| Compound | System | Theory | Remark | Quadrupole coupling C_Q of ¹⁷O [MHz] |
|---|---|---|---|---|
| amorphous mixed oxide of indium, gallium and zinc in the atomic proportions 2:1:1 | O atom (bonded to 2 In and 2 Ga at 1.86 to 2.27 Å), defect-free, melt-quenched sample 1 | LAK on r2SCAN geometries | such values missed their lab check; a learned potential made the glass | 2.23 |